Calculated properties

crystal	system	method	remark	result
an adlayer of SiF on Ir(100)	1.19 nm² cell	rev-vdW-DF2	lies above a mixture of thinner and denser layers in rev-vdW-DF2	WF at 2.5 per nm² 6.24 eV; average Bader charge per adsorbate at a coverage of 2.5 nm⁻² 0.81 e
gas-phase dissociation MgCpCl⁺ → MgCp + Cl⁺	-	ωB97M-V//ωB97X-D3(BJ)	not checked against measurements	dissociation energy D_0 9.16 eV